DFT results

According to DFT (r2SCAN), Zr at the coincidence interface of Rh(111) with Si-terminated 3C-SiC(111) (substituting on the most compressed Rh site, one solute atom per 0.75 nm², matched at 4:3 surface cells, rotated by 30°, SiC strained by 0.7% and 0.7%) (remark: not checked against measurements; an idealized interface, with no sites tried inside the SiC) has an impurity segregation energy with respect to the substitutional position in bulk Rh (negative = attractive) of -0.13 eV.